Simulation summary

According to r²SCAN+U, CuMn2F6 [P42/mnm] has a density of 4.19 g/cm³. According to DFT-r2SCAN, YGe3 [Pm-3m] has an energy of formation of -0.3 eV per atom. At the DFT-r2SCAN level, Mg3Fe2H14 [P-3] shows a density of 2.48 g/cm³, an energy above competing phases of 127 meV/atom and a cohesive energy of 2.58 eV/atom. According to r²SCAN+U, nickel(III) phosphate [Cmcm] has a calculated band gap of 0.0 eV. According to DFT-PBE, MnCoNiAs [P4/nmm] has a volume of 12 Å³ per atom. According to DFT-r2SCAN, Na3Ag2Cu(CN)6 [C2/m] has an energy above competing phases of 218 meV/atom. According to DFT-r2SCAN, Sc3Ni2Al3Ge [P-6] has a density of 4.59 g/cm³, an energy above competing phases of 3 meV/atom, a cohesive energy of 4.75 eV/atom and a states at Fermi level of 0.42 per eV per atom. According to DFT-PBE, Mn12Zn3InC4 [Im-3m] has a volume of 12 Å³ per atom. According to HSEsol, RbAu [P63/mmc] has an energy of formation of -0.2 eV per atom. At the DFT-r2SCAN level, Gd6InSn [Fm-3m] shows a volume of 29 Å³ per atom. At the PBEsol against the same structure level, boron trioxide [Fdd2] (compare: structure) shows an energy in PBEsol above the lower structure in its try's report of 28 meV per atom. According to DFT-r2SCAN, K3Mn2AuO4 [P4/mmm] has a largest atomic moment of 3.00 μB, a magnetisation of 0.00 T and a lead of parallel spins over the best other order of -181 meV per magnetic atom. According to DFT-r2SCAN, lithium zinc silicate [Pc] has a density of 3.49 g/cm³, an energy above competing phases of -39 meV/atom and a cohesive energy of 5.08 eV/atom. At the DFT-r2SCAN level, ReMn6Ge [Fm-3m] shows a volume of 14 Å³ per atom. According to DFT-PBE, CsAlS2 [I-42d] has a net moment of 0.0 μB per atom. According to PBE0, manganese(II) sulfate [I4_1/amd] has a band gap by PBE0 of 7.50 eV. According to r²SCAN+U, cuprous chromite [R-3m] has a lead of parallel spins with both orders on one structure of -11.4 meV per magnetic atom, a change of the lead of parallel spins for each 1% more volume of 3.62 meV per magnetic atom, an excess volume of parallel spins over the opposed order of 0.77 %, a size of the moments with parallel spins over that in the opposed order of 1.01, a share of the antiparallel order's lead that 1% more volume takes away of 31.8 % and a lead of the antiparallel order, with both orders on one structure of 11 meV per magnetic atom. At the DFT-r2SCAN level, Zr2BeB3 [P6/mmm] shows a volume of 11 Å³ per atom. According to r²SCAN+U, MnFe2TcO6 [R3] has an energy of formation of -1.7 eV per atom. At the DFT-r2SCAN level, NaLiSb2O4 [P-1] shows an energy of formation of -1.6 eV per atom. According to r²SCAN+rVV10, triplite (manganese(II) phosphate fluoride) has a largest atomic moment of 4.19 μB, a magnetisation of 0.00 T and a lead of parallel spins over the best other order of -16 meV per magnetic atom. According to DFT-PBE, Mg2CrWO6 [R3] has an energy of formation of -2.2 eV per atom. According to DFT-PBE, SrAu2O2 [I4_1/amd] has an energy of formation of -1.1 eV per atom. According to DFT-PBEsol, Li4CuCl5 [C2/m] has an energy of formation of -1.6 eV per atom. At the DFT-HSE06 level, GaAlN2 [Pna2_1] shows an energy of formation of -1.0 eV per atom. At the DFT-r2SCAN level, YB4 [P4/mbm] shows a shear modulus of 149.1 GPa and a Young's modulus of 352 GPa. In the lab, it shows a Young's modulus of 350 GPa. At the DFT-r2SCAN level, BaSr2W2O9 [R-3m] shows a density of 7.38 g/cm³ and a cohesive energy of 6.26 eV/atom. At the DFT-r2SCAN level, ScBe2C2 [P-3m1] shows an energy of formation of -0.3 eV per atom. According to DD-r²SCANH, NaSiBO4 [I-4] has an excess of the least direct gap over the band gap by DD-r2SCANH of 0.05 eV. According to DFT-r2SCAN, W3Tc [Pm-3n] has a calculated band gap of 0.0 eV. At the DFT-r2SCAN level, CuMn(OH)2F2 [Cc] shows a largest atomic moment of 4.07 μB, a magnetisation of 0.00 T and a lead of parallel spins over the best other order of -76 meV per magnetic atom. At the DFT-r2SCAN level, larnite (dicalcium silicate) shows an electronic permittivity by r2SCAN of 3.10.